DFT results

SrCaAl$_{4}$O$_{8}$ in Imm2 (at 600 kelvin) was studied in r2SCAN meta-GGA, where its upper cut-off frequency enclosing 50% of the integrated spectral thermal conductivity κ(ω) for 100 nm grains equals 141 cm^-1 and its upper cut-off frequency enclosing 90% of the integrated spectral thermal conductivity κ(ω) for 100 nm grains equals 706 cm^-1.
CeSI in Pbca (at 600 kelvin) was studied in r2SCAN+rVV10, where its upper cut-off frequency enclosing 50% of the integrated spectral thermal conductivity κ(ω) for 100 nm grains equals 45 cm^-1 and its upper cut-off frequency enclosing 90% of the integrated spectral thermal conductivity κ(ω) for 100 nm grains equals 214 cm^-1.
Ca2TeO5 in C2/c (at 300 K) was studied in r2SCAN meta-GGA, where its upper cut-off frequency enclosing 50% of the integrated spectral thermal conductivity κ(ω) for 100 nm grains equals 90 cm^-1 and its upper cut-off frequency enclosing 90% of the integrated spectral thermal conductivity κ(ω) for 100 nm grains equals 313 cm^-1.
Within r2SCAN+rVV10, LaBi$_{3}$S$_{6}$ in P2$_{1}$/m (at 300 kelvin) is found to have an upper cut-off frequency enclosing 50% of the integrated spectral thermal conductivity κ(ω) for 100 nm grains of 43 cm^-1 and an upper cut-off frequency enclosing 90% of the integrated spectral thermal conductivity κ(ω) for 100 nm grains of 128 cm^-1.
Gd$_{2}$GeO$_{5}$ in Pnma (at 600 kelvin) was studied in r2SCAN meta-GGA, where its upper cut-off frequency enclosing 50% of the integrated spectral thermal conductivity κ(ω) for 100 nm grains equals 61 cm^-1 and its upper cut-off frequency enclosing 90% of the integrated spectral thermal conductivity κ(ω) for 100 nm grains equals 230 cm^-1.
AuInO2 in R-3m (at 600 K) was studied in r2SCAN meta-GGA, where its upper cut-off frequency enclosing 50% of the integrated spectral thermal conductivity κ(ω) for 100 nm grains equals 92 cm^-1 and its upper cut-off frequency enclosing 90% of the integrated spectral thermal conductivity κ(ω) for 100 nm grains equals 206 cm^-1.
Within r2SCAN+rVV10, matlockite-type BaBrF in P4/nmm (at 600 K) is found to have an upper cut-off frequency enclosing 50% of the integrated spectral thermal conductivity κ(ω) for 100 nm grains of 57 cm^-1 and an upper cut-off frequency enclosing 90% of the integrated spectral thermal conductivity κ(ω) for 100 nm grains of 108 cm^-1.
K$_{3}$BS$_{3}$ in P2$_{1}$/c (at 300 kelvin) was studied in r2SCAN+rVV10, where its upper cut-off frequency enclosing 50% of the integrated spectral thermal conductivity κ(ω) for 100 nm grains equals 39 cm^-1 and its upper cut-off frequency enclosing 90% of the integrated spectral thermal conductivity κ(ω) for 100 nm grains equals 129 cm^-1.
shortite Na$_{2}$Ca$_{2}$(CO$_{3}$)$_{3}$ (at 300 kelvin) was studied in r2SCAN meta-GGA, where its upper cut-off frequency enclosing 50% of the integrated spectral thermal conductivity κ(ω) for 100 nm grains equals 76 cm^-1 and its upper cut-off frequency enclosing 90% of the integrated spectral thermal conductivity κ(ω) for 100 nm grains equals 236 cm^-1.
ZnRu2O6 in P321 (at 300 K) was studied in r2SCAN meta-GGA, where its upper cut-off frequency enclosing 50% of the integrated spectral thermal conductivity κ(ω) for 100 nm grains equals 93 cm^-1 and its upper cut-off frequency enclosing 90% of the integrated spectral thermal conductivity κ(ω) for 100 nm grains equals 237 cm^-1.
Within r2SCAN meta-GGA, Ca$_{3}$MgO$_{4}$ in Cmmm (at 300 kelvin) is found to have an upper cut-off frequency enclosing 50% of the integrated spectral thermal conductivity κ(ω) for 100 nm grains of 138 cm^-1 and an upper cut-off frequency enclosing 90% of the integrated spectral thermal conductivity κ(ω) for 100 nm grains of 342 cm^-1.
CaZrO$_{3}$ in R-3 (at 300 kelvin) was studied in r2SCAN meta-GGA, where its upper cut-off frequency enclosing 50% of the integrated spectral thermal conductivity κ(ω) for 100 nm grains equals 96 cm^-1 and its upper cut-off frequency enclosing 90% of the integrated spectral thermal conductivity κ(ω) for 100 nm grains equals 242 cm^-1.
Li$_{3}$Sr$_{2}$C$_{6}$O$_{6}$N$_{6}$F in P6$_{3}$/m (at 300 kelvin) was studied in r2SCAN meta-GGA, where its upper cut-off frequency enclosing 50% of the integrated spectral thermal conductivity κ(ω) for 100 nm grains equals 72 cm^-1 and its upper cut-off frequency enclosing 90% of the integrated spectral thermal conductivity κ(ω) for 100 nm grains equals 179 cm^-1.
Within r2SCAN meta-GGA, Gd2S3-type Sc2O3 in Pnma (at 300 K) is found to have an upper cut-off frequency enclosing 50% of the integrated spectral thermal conductivity κ(ω) for 100 nm grains of 169 cm^-1 and an upper cut-off frequency enclosing 90% of the integrated spectral thermal conductivity κ(ω) for 100 nm grains of 387 cm^-1.
Within r2SCAN meta-GGA, Ca$_{2}$MgBiN in P4/mmm (at 600 kelvin) is found to have an upper cut-off frequency enclosing 50% of the integrated spectral thermal conductivity κ(ω) for 100 nm grains of 102 cm^-1 and an upper cut-off frequency enclosing 90% of the integrated spectral thermal conductivity κ(ω) for 100 nm grains of 290 cm^-1.
Within r2SCAN+U, ZnNiAl$_{4}$O$_{8}$ in R3m (at 300 kelvin) is found to have an upper cut-off frequency enclosing 50% of the integrated spectral thermal conductivity κ(ω) for 100 nm grains of 138 cm^-1 and an upper cut-off frequency enclosing 90% of the integrated spectral thermal conductivity κ(ω) for 100 nm grains of 443 cm^-1.
SrGa2Si2O8 in P21/c (at 600 K) was studied in r2SCAN meta-GGA, where its upper cut-off frequency enclosing 50% of the integrated spectral thermal conductivity κ(ω) for 100 nm grains equals 49 cm^-1 and its upper cut-off frequency enclosing 90% of the integrated spectral thermal conductivity κ(ω) for 100 nm grains equals 165 cm^-1.
Sr$_{2}$LuIrO$_{6}$ in P2$_{1}$/c (at 300 kelvin) was studied in r2SCAN meta-GGA, where its upper cut-off frequency enclosing 50% of the integrated spectral thermal conductivity κ(ω) for 100 nm grains equals 75 cm^-1 and its upper cut-off frequency enclosing 90% of the integrated spectral thermal conductivity κ(ω) for 100 nm grains equals 182 cm^-1.
Within r2SCAN meta-GGA, CuRhSnSe$_{4}$ in Imma (at 300 kelvin) is found to have an upper cut-off frequency enclosing 50% of the integrated spectral thermal conductivity κ(ω) for 100 nm grains of 46 cm^-1 and an upper cut-off frequency enclosing 90% of the integrated spectral thermal conductivity κ(ω) for 100 nm grains of 125 cm^-1.
Within r2SCAN meta-GGA, ReTeS in F-43m (at 600 kelvin) is found to have an upper cut-off frequency enclosing 50% of the integrated spectral thermal conductivity κ(ω) for 100 nm grains of 57 cm^-1 and an upper cut-off frequency enclosing 90% of the integrated spectral thermal conductivity κ(ω) for 100 nm grains of 112 cm^-1.
Within r2SCAN+rVV10, Sr$_{5}$Bi$_{2}$Te$_{2}$S$_{6}$ in P-3m1 (at 600 kelvin) is found to have an upper cut-off frequency enclosing 50% of the integrated spectral thermal conductivity κ(ω) for 100 nm grains of 54 cm^-1 and an upper cut-off frequency enclosing 90% of the integrated spectral thermal conductivity κ(ω) for 100 nm grains of 141 cm^-1.
Cu$_{2}$AlBSe$_{4}$ in I-4 (at 300 kelvin) was studied in r2SCAN meta-GGA, where its upper cut-off frequency enclosing 50% of the integrated spectral thermal conductivity κ(ω) for 100 nm grains equals 50 cm^-1 and its upper cut-off frequency enclosing 90% of the integrated spectral thermal conductivity κ(ω) for 100 nm grains equals 125 cm^-1.
TiTa$_{3}$O$_{6}$ in R-3 (at 300 kelvin) was studied in r2SCAN+U, where its upper cut-off frequency enclosing 50% of the integrated spectral thermal conductivity κ(ω) for 100 nm grains equals 67 cm^-1 and its upper cut-off frequency enclosing 90% of the integrated spectral thermal conductivity κ(ω) for 100 nm grains equals 173 cm^-1.
Within r2SCAN meta-GGA, defect chalcopyrite ZnAl$_{2}$Se$_{4}$ (at 600 kelvin) is found to have an upper cut-off frequency enclosing 50% of the integrated spectral thermal conductivity κ(ω) for 100 nm grains of 52 cm^-1 and an upper cut-off frequency enclosing 90% of the integrated spectral thermal conductivity κ(ω) for 100 nm grains of 104 cm^-1.
Within r2SCAN meta-GGA, Y$_{3}$AgGeS$_{7}$ in P6$_{3}$ (at 300 kelvin) is found to have an upper cut-off frequency enclosing 50% of the integrated spectral thermal conductivity κ(ω) for 100 nm grains of 48 cm^-1 and an upper cut-off frequency enclosing 90% of the integrated spectral thermal conductivity κ(ω) for 100 nm grains of 103 cm^-1.
SnGe$_{2}$O$_{4}$ in P4$_{2}$/mbc (at 600 kelvin) was studied in r2SCAN meta-GGA, where its upper cut-off frequency enclosing 50% of the integrated spectral thermal conductivity κ(ω) for 100 nm grains equals 53 cm^-1 and its upper cut-off frequency enclosing 90% of the integrated spectral thermal conductivity κ(ω) for 100 nm grains equals 190 cm^-1.
SrCaYRuO$_{6}$ in Pc (at 300 kelvin) was studied in r2SCAN meta-GGA, where its upper cut-off frequency enclosing 50% of the integrated spectral thermal conductivity κ(ω) for 100 nm grains equals 68 cm^-1 and its upper cut-off frequency enclosing 90% of the integrated spectral thermal conductivity κ(ω) for 100 nm grains equals 199 cm^-1.
Within r2SCAN meta-GGA, Mg$_{2}$Al$_{3}$TiS$_{8}$ in R-3m (at 300 kelvin) is found to have an upper cut-off frequency enclosing 50% of the integrated spectral thermal conductivity κ(ω) for 100 nm grains of 84 cm^-1 and an upper cut-off frequency enclosing 90% of the integrated spectral thermal conductivity κ(ω) for 100 nm grains of 243 cm^-1.
YVF$_{5}$ in C2/c (at 300 kelvin) was studied in r2SCAN+U, where its upper cut-off frequency enclosing 50% of the integrated spectral thermal conductivity κ(ω) for 100 nm grains equals 73 cm^-1 and its upper cut-off frequency enclosing 90% of the integrated spectral thermal conductivity κ(ω) for 100 nm grains equals 234 cm^-1.
Within r2SCAN+rVV10, Sr$_{2}$CaP$_{4}$ in Fdd2 (at 600 kelvin) is found to have an upper cut-off frequency enclosing 50% of the integrated spectral thermal conductivity κ(ω) for 100 nm grains of 48 cm^-1 and an upper cut-off frequency enclosing 90% of the integrated spectral thermal conductivity κ(ω) for 100 nm grains of 114 cm^-1.
Mg$_{2}$Co$_{3}$O$_{8}$ in P6$_{3}$mc (at 300 kelvin) was studied in r2SCAN+U, where its upper cut-off frequency enclosing 50% of the integrated spectral thermal conductivity κ(ω) for 100 nm grains equals 118 cm^-1 and its upper cut-off frequency enclosing 90% of the integrated spectral thermal conductivity κ(ω) for 100 nm grains equals 226 cm^-1.
Cu$_{2}$CdSnS$_{4}$ in Pmn2$_{1}$ (at 300 kelvin) was studied in r2SCAN meta-GGA, where its upper cut-off frequency enclosing 50% of the integrated spectral thermal conductivity κ(ω) for 100 nm grains equals 43 cm^-1 and its upper cut-off frequency enclosing 90% of the integrated spectral thermal conductivity κ(ω) for 100 nm grains equals 95 cm^-1.